Calculated properties

Task: estimate the PBEsol result for rhombohedral magnesium scandium zirconium oxide MgSc2ZrO6 (R3).
Answer: softest optical mode frequency at q = 0 (negative if unstable) 191.8 1/cm, average electronic part of the relative permittivity 4.518, zero-frequency electronic refractive index (directional average) 2.125 and birefringence Δn (ne − no) -0.073